{"formula": "monoclinic HfO2(001) on amorphous SiO2", "case": "O vacancy (charge +1; spin moment 1 μB; 1.5 Å into the monoclinic HfO2 from the interface; nearest its centre are Hf at 2.2 Å, Hf at 2.2 Å and O at 2.4 Å) in a stack", "xc": "PBEsol on HSE06 geometries", "remark": "atoms' shifts narrowly missed their lab check; one small model of the interface", "defect-induced O 1s core-level binding energy shift (initial-state approximation, single atom at 3.0 Å from the defect centre, higher-valued of 2 groups there) [eV]": 0.32, "defect-induced O 1s XPS binding energy shift in the initial-state approximation for the one atom of the lower-valued of 2 types located 3.3 Å from the center of the defect [eV]": 0.27, "defect-induced O 1s core-level binding energy shift (initial-state approximation, single atom at 3.3 Å from the defect centre, higher-valued of 2 groups there) [eV]": 0.42, "defect-induced initial-state O 1s binding-energy shift averaged over 2 atoms 3.5 Å from the defect center [eV]": 0.35, "initial-state Hf 4f BE with the defect minus that without it, for one atom 3.5 Å from the defect center [eV]": 0.36, "initial-state O 1s BE with the defect minus that without it, for one atom 3.6 Å from the defect center [eV]": 0.30}